Computed values

[r²SCAN] cubic intermetallic AuNi in Pm3̄m: mass per unit volume = 15.27 g/cm3, avg. NN distance rNN = 2.623 Å, unit-cell parameter a = 3.029 Å, average of the 8 shortest interatomic distances from the Ni site = 2.623 Å
[PBEsol] tetragonal nickel gallium selenide NiGa₂Se₄ in I4̄2m: net spin moment = 0.00 μB per atom
[HSE06] orthorhombic CuAlSSe in I2₁2₁2₁: volume = 20.2 Å³/atom
[r²SCAN] Mg2AsH in R-3m: heat of formation = -0.53 eV atom⁻¹
[PBEsol] tetragonal copper mercury gallium selenide CuHg₂GaSe₄ in I4̄: heat of formation = -0.33 eV atom⁻¹
[evGW@r²SCAN] Rb2Na2HgAs2 in R-3m, on the lattice of K2Na2HgAs2: calculated E_gap = 2.04 eV
[r²SCAN] tetragonal intermetallic Pd₃Au in I4/mmm, external pressure of 8 GPa: ΔV/V0 = -3.982 %
[PET-OMat-S (machine-learned potential)] vacancy-ordered double perovskite Rb2SnBr6 in Fm-3m: volume = 37.3 Å³/atom
[PBEsol] LaAl in Pm-3m: volume = 26.4 Å³/atom
[PBEsol] orthorhombic Mg₅SSe₄ in Immm: heat of formation = -1.30 eV atom⁻¹
[vdW-DF-C09] monoclinic Nb₄C₂SeSTe₂ in Cm, under biaxial strain of +0.5% in the (100) plane: density of states within about 0.2 eV of the Fermi energy = 0.182 states/eV per atom
[rVV10] HfZrSn2Se8 in P-1: density of states within about 0.4 eV of the Fermi energy = 0.375 states/eV per atom, G_Hill = 15.22 GPa, polycrystalline Young's modulus (Hill) = 39.86 GPa, maximum zone-centre phonon frequency ω_max of the modelled cell = 219.2 cm-1, excess enthalpy over a mechanical mixture of C2/m ZrSnSe₄ and C2/m HfSnSe₄ = 0.129 meV/atom, ν_VRH = 0.309